First-principles data

1. La15InSi24O72 in P1, No. 1: r2SCAN ΔHf -3.29 eV/atom
2. MgIn2Ge3Te2 in C2: r2SCAN ΔHf -0.19 eV/atom
3. AlSiO3 in P-31m, No. 162: r²SCAN+rVV10 ΔHf -2.98 eV/atom
4. Mg4Mo2O9 (magnesium molybdenum oxide) in C2/c, No. 15: r²SCAN+U ΔHf -2.55 eV/atom
5. BaPr2ZnO5 (barium praseodymium zinc oxide) in I4/mcm, No. 140: HSE06 ΔHf -2.82 eV/atom
6. Y10Sb3Te3 in P-62m, No. 189: r²SCAN+rVV10 ΔHf -1.13 eV/atom
7. Ru2B3 (ruthenium boride) in P63/mmc, No. 194: r2SCAN ΔHf -0.36 eV/atom
8. Ca4Au5Ge3 (calcium gold germanide) in Cm, No. 8: r2SCAN ΔHf -0.78 eV/atom